Simulation summary

formula & symmetry & case & method & remark & result \\
\hline
amorphous multicomponent oxide with In, Ga and Zn cations in a mole ratio of 4:2:3 & - & Zn atom (bonded to 4 O at 1.90 to 2.02 Å), defect-free, quenched sample 5 & r2SCAN with semicore states & such values missed their lab check; a learned potential made the glass & ⁶⁷Zn quadrupole coupling constant (C_Q) -15.8 MHz \\
AlN(0001), with NH2 on three in four of the top Al atoms and NH3 on the rest & - & MoF6 adsorbed, 1.00 nm² cell, gas at 10 Pa & transition-state theory on HSE06-D3(BJ)//r2SCAN+rVV10 & not checked against measurements; includes a surface proton's move; the polar slab has an unscreened field & log10 of the equilibrium fractional coverage by the intact molecule at 250 °C, ignoring reactions -1.0 \\
reaction WOF⁺(g) → WO⁺(g) + F(g) & - & - & ωB97M-V//ωB97X-D3(BJ) & not checked against measurements & energy change on dissociation at 0 K 5.06 eV \\
InGaZnO$_4$ in a low-density amorphous state at 5.53 g/cm³ & - & O atom (of a hydroxyl; neighbours In at 2.18 Å (which has 5 O), In at 2.30 Å (5 O), In at 2.35 Å (6 O); H at 0.977 Å; 0.98 Å from the defect) at interstitial H (charge +1; as a hydroxyl; nearest metals In at 2.6 Å, In at 2.6 Å, In at 2.7 Å, Ga at 2.8 Å and Ga at 2.8 Å) & LAK on r2SCAN geometries & such values missed their lab check; a learned potential made the glass; includes a lasting rearrangement of the glass & electric quadrupole coupling constant C_Q of the O-17 nucleus -5.25 MHz; EFG asymmetry parameter η 0.47 \\
AlCl3 adsorbed on bare monoclinic WO3(001) & - & coverage 0.92 per nm², intact & r2SCAN+rVV10 & - & shortest Cl(adsorbate)-W(surface) bond length 2.87 Å; shortest Al(adsorbate)-O(surface) bond length 1.78 Å; largest adsorption-induced change in Al-Cl bond length 0.125 Å \\
amorphous Si3N4 with 4.3 NH2 and 4.3 NH per nm² & - & reaction RuCpEt(CO)2 → Ru(C5H5)Et(CO)* + CO (RuCpEt(CO)2 = dicarbonyl(cyclopentadienyl)(ethyl)ruthenium) at a full inhibitor layer of acetic acid (bound by AcOH + NH2* → C2H3O2* + NH3; 4.3 per nm²), less one molecule per cell,, 1.16 nm² cell, gas at 10 Pa & transition-state theory on HSE06-D3(BJ)//r2SCAN+rVV10 & not checked against measurements; an unconfirmed saddle; its edge-sharing tetrahedra may be unusually reactive; one patch of a glass that a learned potential made; the slab has a lower form; with estimated vibrations & log10(k/s⁻¹) from the adsorbed state at 250 °C -9.8 \\
wurtzite GaN with 16.7% Zn and 16.7% Si on the cation sublattice & - & (0001) film at -2% biaxial strain, one quasi-random Ga32Zn8Si8N48 cell & r2SCAN+rVV10 & - & volume per cation 21.35 Å³; lattice parameter ratio c/a 1.679; mean dimensionless internal parameter, u 0.3711; in-plane film stress, averaged over the two in-plane directions (tensile > 0) -9.5 GPa \\
interstitial F in amorphous Ga-Zn oxide (Ga:Zn = 5:1) & - & at a site where it rests at charge -1 as a fluoride ion, with F bonded to Ga at 1.95 Å, Ga at 2.08 Å, Ga at 2.28 Å, Fermi level at the conduction band minimum, against ½F2 & HSE06 (relaxed in HSE06) & a learned potential made the glass; not checked against measurements; one site in one model & E^f (q = -1) -3.61 eV \\
Sc$_4$NCl$_6$ & Pbam & r2SCAN structure, axes c < a < b & LAK & - & Fermi velocity averaged over the Fermi surface 2.97 ×10⁵ m/s \\
monoclinic HfO2 & P21/c & Al on Hf's site, charge +1, spin 1, about C1 symmetry, nucleus: O with 1 Al at 1.99 Å and 3 Hf at 2.20 to 2.55 Å, 3.07 Å from the atom with the most spin & r2SCAN on HSE06 geometries & a lower, rearranged state exists; in a test radical the isotropic part was over 25% off the all-electron value & ¹⁷O isotropic hyperfine coupling constant -9.13 MHz; uniaxial hyperfine constant b of the oxygen-17 nucleus (A∥ = a + 2b) -7.66 MHz \\
SiF$_3$-OH (solvent: water) & - & before any attack on the bond shown by the dash & ωB97M-V/SMD//B3LYP-D4 & - & Wiberg bond index of the Si–O bond to the leaving group 0.82; central Si atomic charge (IAO) 2.16 e; IAO charge on the leaving O -0.90 e; highest occupied MO energy -13.021 eV; E$_{LUMO}$ (possibly a diffuse state) 0.587 eV \\
reaction cyclo[CH(SiH$_3$)CHCHCHCH]* → cyclo[CH(SiH$_2$)CHCHCHCH]* + H* on Si-terminated NiSi$_2$(111) & - & - & harmonic transition-state theory on rev-vdW-DF2 & this method missed its lab check on barriers & log10(k$_f$/s⁻¹) at 200 °C -2.7; log10(k$_f$/s⁻¹) at 300 °C -0.1; log10(k$_f$/s⁻¹) at 400 °C 1.7; log10(k$_{rev}$/s⁻¹) at 300 °C, per site at unit coverages -3.5; log10 of the probability of reaction per surface impingement from the gas at 300 °C -7.3 \\
Ga-doped wurtzite Al$_{0.75}$Sc$_{0.25}$N with Ga on 33.3% of cation sites & - & stress-free, one quasi-random Al20Ga16Sc12N48 cell, uniform polarization reversal through the layered hexagonal structure & DFT (LDA) & the same calculation in r2SCAN+rVV10 missed its lab check; real films switch at far lower fields & E$_c$,int from the path's maximum slope, forward direction 20.0 MV/cm; intrinsic coercive field from max. dE/dP along the path, backward switching 19.8 MV/cm \\
ZrO$_2$:La (Pca2₁, 12.5% cation-site substitution, 3.12% of O sites vacant for charge balance) & - & (111) film at 0% biaxial strain, one quasi-random Zr28La4O62 cell, single domain, axis 1 the long one and 3 along the polarization as counted from fluorite & DFT-PBEsol & not checked against measurements; the polar phase is strongly distorted & piezoelectric tensor element e33 -0.25 C/m2; piezoelectric tensor element e31 -0.01 C/m2; piezoelectric tensor element e32 -0.57 C/m2; piezoelectric tensor element e15 0.17 C/m2; piezoelectric tensor element e24 0.83 C/m2 \\
Ce-substituted Pca2₁ Hf$_{0.5}$Zr$_{0.5}$O$_2$, 25% of cation sites & - & stress-free, one quasi-random Hf12Zr12Ce8O64 cell & DFT (r2SCAN) & not checked against measurements & bulk modulus K (VRH) 205 GPa; G$_{VRH}$ 90 GPa \\
gaseous SnH3(iPr)⁻ & - & doublet, anion of: trihydrido(isopropyl)tin & ωB97X-D3(BJ) & the ion is at best metastable & max. bond angle H-Sn-H 163 deg \\
corundum (Al$_2$O$_3$) & - & Au in an interstitial position & DFT (r2SCAN) & the spin is unsure; a lower state may be missing; the guest may have taken a host atom's site & Au local moment for q = +3 (PAW sphere) 0.92 μ_B; Au local moment for q = +2 (PAW sphere) 0.53 μ_B \\
monoclinic ZrO$_2$ & - & Mn incorporated on the Zr sublattice & r2SCAN with HSE06 band edges & this method missed its lab check & lowest value of q among the stable charge states -2 e \\
HCOOH* → HCOO* + H* on Ru(10$\bar{1}$5) & - & - & harmonic transition-state theory on RPBE//rev-vdW-DF2 & - & log10(k$_f$/s⁻¹) at 200 °C 11.8; log10(k$_f$/s⁻¹) at 300 °C 12.3; log10(k$_f$/s⁻¹) at 400 °C 12.6; log10(k$_{rev}$/s⁻¹) at 300 °C, per site at unit coverages -0.6; log10 of the probability of reaction per surface impingement from the gas at 300 °C -0.7 \\
gaseous MoCl4(NH2) & - & name: amidotetrachloromolybdenum & ωB97X-D3(BJ) & - & zero point energy (ZPE) 0.881 eV; lowest vibrational frequency in the harmonic approximation 59 cm-1; ω$_{max}$ (harmonic) 3680 cm-1 \\
an adlayer of PF3 on Al/Ir-terminated IrAl(110) & - & 1.02 nm² cell & r2SCAN+rVV10//rev-vdW-DF2 & not checked against measurements & coverage-averaged adsorption energy at 1.0/nm², per adsorbate, negative when stable -2.46 eV; coverage-averaged adsorption energy at 2.0/nm², per adsorbate, negative when stable -2.50 eV; coverage-averaged adsorption energy at 2.9/nm², per adsorbate, negative when stable -2.44 eV; coverage-averaged adsorption energy at 3.9/nm², per adsorbate, negative when stable -2.42 eV; coverage-averaged adsorption energy at 4.9/nm², per adsorbate, negative when stable -2.23 eV; coverage-averaged adsorption energy at 5.9/nm², per adsorbate, negative when stable -2.00 eV \\
single Cu adatom on a pseudomorphic Pd monolayer on Cu(100) & - & - & transition-state theory on PBEsol with r2SCAN+rVV10's prefactor & not checked against measurements; the adatom is partly embedded, or the surface buckles under it; probably depends on the cell's size; the added element's arrangement is assumed; the prefactor is assumed, and may be tenfold off & k$_{ex}$ per path, adatom ↔ surface atom (T = 25 °C) 7.4e-08 s⁻¹; k$_{ex}$ per path, adatom ↔ surface atom (T = 100 °C) 0.00067 s⁻¹; k$_{ex}$ per path, adatom ↔ surface atom (T = 250 °C) 22 s⁻¹; k$_{ex}$ per path, adatom ↔ surface atom (T = 400 °C) 7000 s⁻¹ \\
uncovered TiN(100) compared with amorphous SiO$_2$ having an OH density of 4.1 nm⁻² & - & initial uptake of (2,4-dimethylpentadienyl)(ethylcyclopentadienyl)ruthenium after the inhibitor acetylacetone (enol) (100 Pa; a full layer wherever it stays), precursor at 10 Pa & transition-state theory on optB88-vdW//r2SCAN+rVV10 (no better than guessing on published processes) & r2SCAN+rVV10 missed its lab check on sticking probabilities; first steps on ideal surfaces, not a film's selectivity; one patch of a glass that a learned potential made; the slab has a lower form; this approach missed its lab check on selectivity; uptake on SiO2 is rough; uptake on TiN(100) is rough & lg of the uptake rate on TiN(100) relative to that on SiO$_2$, at 250 °C -47.0; lg of the uptake rate on TiN(100) relative to that on SiO$_2$, at 350 °C -40.5 \\
H$_2$S adsorption on GaAs(110) bearing Ga–OH and As–H terminations, one per top atom & - & coverage 0.74 per nm², reacted: split into SH (on Ga) and H (on O), 1 S-H bond opened & RPBE-D3//r2SCAN+rVV10 & not checked against measurements; the surface is metastable, as it has a lower form; other products may be lower & reactive adsorption energy from the gas (negative if exothermic) -0.59 eV \\
3C-SiC (space group F-43m) doped with 1.5×10²¹ cm⁻³ As occupying 3.12% of the C sites & - & periodic array of neutral dopants, at the undoped r2SCAN lattice, no spin-orbit coupling & LAK on r2SCAN geometries & the same calculation in HSE06 missed its lab check & calculated band-gap change ΔE$_g$ for jellium electron doping of the pure host to the same carrier concentration -0.051 eV; optical effective mass m*$_{opt}$ of the dopant-free host with as many extra electrons and a uniform neutralizing background 0.377 m_e; unscreened Drude plasma energy with the dopants replaced by jellium at the same free-electron density 2.35 eV \\
dissociation of Al(N(CH$_3$)$_2$)3Br* into Al(N(CH$_3$)$_2$)3* and Br* on Al/Sc-terminated Al$_3$Sc(111) & - & - & rev-vdW-DF2 & this method puts whole depositions too far uphill & ΔE$_r$ (each adsorbed species calculated separately) -0.13 eV \\
tungsten sulfide (WS$_2$) & - & PKA on the S sublattice, 2H polytype, bonded to 3 W, 150-atom cell at 0 K, at r2SCAN+rVV10's lattice, kicked about 3° off the line of one of its bonds, away from that neighbour, 98° from pointing at a bonded neighbour, 133° from the c axis, on a line that passes 0.3 Å from the S atom 4.8 Å ahead, one trajectory after a recoil of 9.95 eV & r2SCAN molecular dynamics & - & displacement of the primary knock-on atom from its lattice site at 40.23 fs 2.19 Å; displacement of the primary knock-on atom from its lattice site at 60.65 fs 2.72 Å; displacement of the primary knock-on atom from its lattice site at 87.19 fs 3.02 Å; displacement of the primary knock-on atom from its lattice site at 134.95 fs 3.62 Å; displacement of the primary knock-on atom from its lattice site at 198.59 fs 4.67 Å; displacement of the primary knock-on atom from its lattice site at 294.13 fs 4.54 Å \\
one additional O atom incorporated in an amorphous Ta$_{50}$N$_{32}$O$_{18}$ matrix & - & in one cell, at the highest saddle of the easiest endless path, with nearby atoms Ta 1.99, Ta 2.02, Ta 2.08 Å away & DFT (r2SCAN) & a learned potential made the glass & imaginary vibrational frequency of O in the fixed host (lowest of three modes) 186 cm⁻¹; O vibrational frequency (host atoms fixed, middle of three modes) 527 cm-1; vibration frequency of the stiffest of the three oxygen modes in a static host 742 cm-1 \\
amorphous multicomponent oxide with In, Ga and Zn cations in a mole ratio of 1:1:4 & - & H atom (of a hydroxyl; nearest O at 1.004 and 1.72 Å; its O has Ga at 1.92 Å (which has 4 O), Zn at 2.09 Å (4 O), Zn at 2.14 Å (4 O)) at interstitial H (charge +1; as a hydroxyl; nearest metals Ga at 2.5 Å, Zn at 2.5 Å, Zn at 2.5 Å, Zn at 2.6 Å and Zn at 2.9 Å) & DFT (r2SCAN) & such values missed their lab check, which had only other elements; a learned potential made the glass & NQCC C_Q for ²H 0.187 MHz; EFG asymmetry parameter η 0.02 \\
aqueous [SnCl3(OH)(H2O)2] & - & octahedral, singlet & B3LYP-D4/C-PCM with no outer waters & - & O–H bond length of the H with the most positive partial charge 0.974 Å; zero-point energy (ZPE) 172.1 kJ mol⁻¹; coordination number of Sn 6 \\
dissociation of gaseous InClBr$_2$⁺ into InClBr and Br⁺ & - & - & ωB97M-V//ωB97X-D3(BJ) & not checked against measurements & energy change on dissociation at 0 K 4.50 eV \\
SiO$_2$ on InGaZnO$_4$ (both amorphous, model 2) & - & Ga atom (bonded to 4 O at 1.80 to 1.89 Å; 6.4 Å into the amorphous InGaZnO4 from the interface) in a stack & r2SCAN ΔSCF on HSE06 geometries & atoms' shifts narrowly missed their lab check; one small model of the interface & core-level shift (CLS) of Ga 2p from its mean binding energy at interior sites of the amorphous InGaZnO$_4$ -0.02 eV \\